Simulation summary

C18H16N2S4 in P-1 by HSE06+D3 (remark: doubtful) -> orientationally averaged effective hole mass (harmonic average) 5.125 m₀
ZrPd2O6 in P-31m by vdW-DF -> orientationally averaged effective hole mass (harmonic average) 1.553 m₀, VRH shear modulus G 81.10 GPa, Hill-averaged Young's modulus 210.8 GPa, C11 292.6 GPa, C12 131.8 GPa
AgCd2GaS4 in Pmn21, -4.5% equibiaxial strain in (001), other strain components zero by GLLB-SC -> orientationally averaged effective hole mass (harmonic average) 0.543 m₀
RbClF in I4/mmm by DFT-LDA (remark: doubtful) -> orientationally averaged effective hole mass (harmonic average) 3.656 m₀
NaAgTe in Cmme by r2SCAN meta-GGA -> orientationally averaged effective hole mass (harmonic average) 0.812 m₀
RaCaScPO6 in F-43m by HSE06 hybrid DFT (remark: doubtful) -> orientationally averaged effective hole mass (harmonic average) 1.587 m₀
Sr2CaNP in Imma by r2SCAN meta-GGA -> orientationally averaged effective hole mass (harmonic average) 0.392 m₀, Γ-point frequency of the computational cell's topmost phonon branch 434.3 cm^-1
YGaI2Cl2 in P-1, under biaxial strain of +2% in the (001) plane by HSE06 hybrid DFT (remark: doubtful) -> orientationally averaged effective hole mass (harmonic average) 0.812 m₀